Zn2MnSbO6 in P1 by r2SCAN+U and HSE06 (remark: signs depend on the cell's orientation) -> piezoelectric charge constant (d21) 0.8 pC/N, piezoelectric charge constant (d22) -2.0 pC/N, piezoelectric charge constant (d23) -0.7 pC/N, piezoelectric charge constant (d24) 6.3 pC/N, piezoelectric charge constant (d25) 0.8 pC/N, piezoelectric charge constant (d26) -0.2 pC/N
CuAu-type In0.5Ga0.5As by r2SCAN+rVV10 and r2SCAN (remark: signs depend on the cell's orientation) -> piezoelectric charge constant (d15) 3.0 pC/N, piezoelectric charge constant (d31) 1.9 pC/N
AlCr2VO6 in R3 by r2SCAN+U and HSE06 (remark: signs depend on the cell's orientation) -> piezoelectric charge constant (d11) 1.0 pC/N, piezoelectric charge constant (d14) 0.5 pC/N, piezoelectric charge constant (d15) 0.4 pC/N, piezoelectric charge constant (d22) -0.5 pC/N, piezoelectric charge constant (d31) -0.9 pC/N, piezoelectric charge constant (d33) 0.3 pC/N
ordered In0.125Al0.875N in Cm by r²SCAN (remark: signs depend on the cell's orientation) -> piezoelectric charge constant (d31) 0.0 pC/N, piezoelectric charge constant (d32) 0.6 pC/N, piezoelectric charge constant (d33) -0.5 pC/N, piezoelectric charge constant (d35) -3.1 pC/N
ZnP2 in Pna21 by r²SCAN (remark: signs depend on the cell's orientation) -> piezoelectric charge constant (d15) 0.4 pC/N, piezoelectric charge constant (d24) -0.3 pC/N, piezoelectric charge constant (d31) -0.5 pC/N, piezoelectric charge constant (d32) -0.3 pC/N, piezoelectric charge constant (d33) 0.3 pC/N
Tb3CuSiS7 in P63 by r²SCAN (remark: signs depend on the cell's orientation) -> piezoelectric charge constant (d14) -1.9 pC/N, piezoelectric charge constant (d15) -6.9 pC/N, piezoelectric charge constant (d31) -9.9 pC/N, piezoelectric charge constant (d33) 24.3 pC/N
Zn3GaAlSe6 in R3 by r²SCAN (remark: signs depend on the cell's orientation) -> piezoelectric charge constant (d11) 0.8 pC/N, piezoelectric charge constant (d14) 0.8 pC/N, piezoelectric charge constant (d15) -2.6 pC/N, piezoelectric charge constant (d22) -0.1 pC/N, piezoelectric charge constant (d31) -0.8 pC/N, piezoelectric charge constant (d33) 0.1 pC/N
HgCd2Se3 in Cc by r2SCAN+rVV10 and r2SCAN (remark: signs depend on the cell's orientation) -> piezoelectric charge constant (d11) 5.0 pC/N, piezoelectric charge constant (d12) -5.2 pC/N, piezoelectric charge constant (d13) 0.2 pC/N, piezoelectric charge constant (d15) 7.1 pC/N, piezoelectric charge constant (d24) 8.1 pC/N, piezoelectric charge constant (d26) -9.3 pC/N
weberite-type Gd3NbO7 in C2221 by GGA-PBEsol (remark: signs depend on the cell's orientation) -> piezoelectric charge constant (d14) -1.5 pC/N, piezoelectric charge constant (d25) 0.9 pC/N, piezoelectric charge constant (d36) -8.6 pC/N
CuMg2GaS4 in I-42m by r²SCAN (remark: signs depend on the cell's orientation) -> piezoelectric charge constant (d14) -7.8 pC/N, piezoelectric charge constant (d36) -4.4 pC/N
Cu2MgGeSe4 in I-42m by r²SCAN (remark: signs depend on the cell's orientation) -> piezoelectric charge constant (d14) -1.9 pC/N, piezoelectric charge constant (d36) -2.0 pC/N
CuNiP2O7 in C2 by r2SCAN+U and HSE06 (remark: signs depend on the cell's orientation) -> piezoelectric charge constant (d34) -19.5 pC/N, piezoelectric charge constant (d36) 2.0 pC/N
MgFeTeO6 in P312 by r2SCAN+U and HSE06 (remark: signs depend on the cell's orientation) -> piezoelectric charge constant (d14) 3.5 pC/N, piezoelectric charge constant (d22) -3.1 pC/N
La5InSe8 in I-4 by r2SCAN+rVV10 and r2SCAN (remark: signs depend on the cell's orientation) -> piezoelectric charge constant (d14) -13.6 pC/N, piezoelectric charge constant (d15) -9.8 pC/N, piezoelectric charge constant (d31) 0.9 pC/N, piezoelectric charge constant (d36) -15.0 pC/N
ordered Cu3Ta0.5Nb0.5Te4 in P-4m2 by r2SCAN+rVV10 and r2SCAN (remark: signs depend on the cell's orientation) -> piezoelectric charge constant (d15) -3.8 pC/N, piezoelectric charge constant (d31) -1.9 pC/N
Ge2O3(SO4) in Pmn21 by r2SCAN+rVV10 and r2SCAN (remark: signs depend on the cell's orientation) -> piezoelectric charge constant (d15) 9.3 pC/N, piezoelectric charge constant (d24) 16.5 pC/N, piezoelectric charge constant (d31) -4.5 pC/N, piezoelectric charge constant (d32) -4.1 pC/N, piezoelectric charge constant (d33) 10.5 pC/N
Ag3Ge5P6 in I-43m by r²SCAN (remark: signs depend on the cell's orientation) -> piezoelectric charge constant (d14) -2.2 pC/N
ordered Mg0.5Zn0.5S in Cm by r²SCAN (remark: signs depend on the cell's orientation) -> piezoelectric charge constant (d31) -3.9 pC/N, piezoelectric charge constant (d32) 1.2 pC/N, piezoelectric charge constant (d33) 2.8 pC/N, piezoelectric charge constant (d35) -0.4 pC/N
CuMgMn3O8 in Cm by r2SCAN+U and HSE06 (remark: signs depend on the cell's orientation) -> piezoelectric charge constant (d31) 1.8 pC/N, piezoelectric charge constant (d32) 0.0 pC/N, piezoelectric charge constant (d33) -2.9 pC/N, piezoelectric charge constant (d35) 2.1 pC/N
AgIn5Te8 in P-42m by r2SCAN+rVV10 and r2SCAN (remark: signs depend on the cell's orientation) -> piezoelectric charge constant (d14) -8.7 pC/N, piezoelectric charge constant (d36) -7.3 pC/N
ordered BeSe0.5S0.5 in P-4m2 by r²SCAN (remark: signs depend on the cell's orientation) -> piezoelectric charge constant (d15) -3.3 pC/N, piezoelectric charge constant (d31) -1.6 pC/N
Bi2MnGaO6 in P1 by r2SCAN+U and HSE06 (remark: signs depend on the cell's orientation) -> piezoelectric charge constant (d31) 16.4 pC/N, piezoelectric charge constant (d32) 19.3 pC/N, piezoelectric charge constant (d33) -59.1 pC/N, piezoelectric charge constant (d34) -14.3 pC/N, piezoelectric charge constant (d35) 3.7 pC/N, piezoelectric charge constant (d36) -1.2 pC/N
ZnAl2Se2S2 in C2 by r²SCAN (remark: signs depend on the cell's orientation) -> piezoelectric charge constant (d34) -2.1 pC/N, piezoelectric charge constant (d36) 0.1 pC/N
K3Co2F7 in C2 by r2SCAN+U and HSE06 (remark: signs depend on the cell's orientation) -> piezoelectric charge constant (d34) 0.6 pC/N, piezoelectric charge constant (d36) -0.4 pC/N